elementary step CH3C(C)C(CH)(CH3)O* + * → CH3C(C)C(C)(CH3)O* + H* on Ru(0001) / harmonic transition-state theory on optB88-vdW//rev-vdW-DF2 (remark: the same calculation in rev-vdW-DF2 missed its lab check on barriers) / log10 of the forward rate constant in s⁻¹ at 200 °C: 10.7 / log10 of the forward rate constant in s⁻¹ at 300 °C: 11.2 / log10 of the forward rate constant in s⁻¹ at 400 °C: 11.5 / lg(k_rev/s⁻¹) at 300 °C, site-normalised, unit coverages: 7.5
elementary step BF3* + * → BF2* + F* on Mo(110) / harmonic transition-state theory on rev-vdW-DF2 (remark: this method missed its lab check on barriers) / log10 of the forward rate constant in s⁻¹ at 200 °C: 9.2 / log10 of the forward rate constant in s⁻¹ at 300 °C: 9.9 / log10 of the forward rate constant in s⁻¹ at 400 °C: 10.3 / lg(k_rev/s⁻¹) at 300 °C, site-normalised, unit coverages: 9.5 / log10 γ at 300 °C, γ = reaction probability per gas-surface collision: -1.0